According to HSE03, a neutral vacant lead site (Va(Pb)) in SnPb2Si3Ge6 in P31m (36-atom simulation cell) (remark: doubtful) has a total spin magnetic moment of the cell of 0.000 μB. At the PBE+U level, the (010) surface of TaVO5 in P21/m (9.3 Å film) (remark: doubtful: it includes the strain energy of another functional's geometry) shows a surface energy of 0.69 J/m².